Simulation summary

Compound	Theory	Remark	Result
LaBO₃(101) [Pnma] grown on BiOF(001) [P4/nmm]	r²SCAN+rVV10	-	work of separation (WoS) 0.65 J/m2; shortest interfacial contact distance 2.45 angstrom; dipole potential step across the interface -0.12 eV
R-3m Y2C(10-14) on F-43m ZnS(110)	r²SCAN+rVV10 with HSE06 band edges	this method failed a lab check: a barrier's change between two metals on one substrate	Φ_Bn 1.41 eV; Φ_Bp 2.00 eV
InGaSb (In content 25%)–InAlAs (In content 81.25%) heterointerface, coherently strained to (001)-oriented InAs	HSE06 + SOC	-	ΔE_c (In₀.₈₁₂₅Al₀.₁₈₇₅As relative to In₀.₂₅Ga₀.₇₅Sb) -0.577 eV; ΔE_v (In₀.₂₅Ga₀.₇₅Sb relative to In₀.₈₁₂₅Al₀.₁₈₇₅As) 0.754 eV; calculated E_g(In₀.₂₅Ga₀.₇₅Sb) 0.411 eV; calculated E_g(In₀.₈₁₂₅Al₀.₁₈₇₅As) 0.589 eV
P63/mmc AuSn(10-10) on I-4 InPS4(100)	r²SCAN+rVV10	-	shortest interfacial contact distance 2.53 angstrom; dipole potential step across the interface -1.22 eV
Fe(110) on ZrSiO₄(100)	r²SCAN+rVV10 with HSE06 band edges	-	Φ_Bn 1.93 eV
La₂O₂Se(011̄1) [P3̄m1]/Ba₂SnO₄(001) [I4/mmm] stack	r²SCAN+rVV10 with HSE06 band edges	-	ΔE_v (La₂O₂Se relative to Ba₂SnO₄) 1.24 eV; ΔE_c (La₂O₂Se relative to Ba₂SnO₄) 0.08 eV
ScAlCO(011̄2) [R3̄m] grown on Bi₄Si₃O₁₂(100) [I4̄3d]	r²SCAN+rVV10	-	work of separation (WoS) 1.15 J/m2; shortest interfacial contact distance 1.79 angstrom; dipole potential step across the interface -1.04 eV
ZnGeN₂(010) [Pna2₁]/Y₃TaO₇(010) [C222₁] stack	r²SCAN+rVV10 with HSE06 band edges	-	ΔE_v (ZnGeN₂ relative to Y₃TaO₇) 0.58 eV; ΔE_c (ZnGeN₂ relative to Y₃TaO₇) -1.22 eV